Calculated properties

Task: estimate the r²SCAN+rVV10 with HSE06 band edges result for the point defect P_Zn in ZnMgSe2 (P-4m2, No. 115) (ordered alloy, elemental reference states for all atomic chemical potentials) (remark: not checked against measurements).
Answer: defect formation enthalpy with the Fermi energy at midgap 3.50 eV and equilibrium charge state for a mid-gap Fermi level 1 e

Task: estimate the LDA result for single-layer α-In2Se3-structured AlGaSe3 with atomic planes Se/Al/Se/Ga/Se from the bottom up (top-tetrahedral reversed form strained to the lattice of the bottom-tetrahedral polar form) (remark: not checked against measurements).
Answer: energy relative to the polar phase -394.50 meV per 5-atom cell and electrostatic potential difference (top vacuum minus bottom vacuum) 1.646 V